Simulation summary

Q: What does DFT (r2SCAN) give for B35 iron germanide(0001) surface?
A: The surface energy σ is 1.13 J/m2.

Q: What does DFT (r2SCAN) give for B6CdO18Sr6Zr(3-2-12) surface (R-3)?
A: The surface energy σ is 0.83 J/m2.

Task: estimate the DFT (r2SCAN) result for MoTa6(20-3) surface (C2/m).
Answer: surface energy σ 2.66 J/m2

Task: estimate the r²SCAN+rVV10 result for ordered GaSe0.5S0.5(10-13) surface (P3m1) (remark: perhaps lowered by a distortion).
Answer: surface energy σ 0.37 J/m2

Q: What does r²SCAN+rVV10 give for As2Ga2Rb3(0001) surface (R-3m)?
A: The surface energy σ is 0.13 J/m2.

Task: estimate the DFT (r2SCAN) result for ordered HgTe0.75S0.25(110) surface (P-43m).
Answer: surface energy σ 0.14 J/m2

Q: What does r²SCAN+rVV10 give for phosphorus pentaselenide(10-2) surface (P21/c)?
A: The surface energy σ is 0.18 J/m2.

Q: What does DFT (r2SCAN) give for the (112) surface of Ho2Ni2Al (Immm) (no spin)?
A: The surface energy σ is 1.38 J/m2.

Q: What does DFT (r2SCAN) give for O13Sr5Ti5(1-11) surface (P-1)?
A: The surface energy σ is 1.04 J/m2.

Task: estimate the DFT (r2SCAN) result for the (0001) surface of Ti3W13 (R-3m).
Answer: surface energy σ 3.55 J/m2

Task: estimate the DFT (r2SCAN) result for F5InMg(001) surface (C2/c) (remark: perhaps lowered by a distortion).
Answer: surface energy σ 0.26 J/m2

Task: estimate the DFT (r2SCAN) result for Nb5Sn(110) surface (Cmmm).
Answer: surface energy σ 2.14 J/m2

Task: estimate the DFT (PBEsol) result for AlGe3Y2(210) surface (Pnma).
Answer: surface energy σ 1.00 J/m2

Q: What does r²SCAN+rVV10 give for barium zinc orthosilicate(10-10) surface (P63)?
A: The surface energy σ is 1.11 J/m2.

Q: What does DFT (r2SCAN) give for KLaO7Ta2(010) surface (Amm2)?
A: The surface energy σ is 0.95 J/m2.

Q: What does DFT (r2SCAN) give for Bi2F4O(510) surface (C2/c)?
A: The surface energy σ is 0.37 J/m2.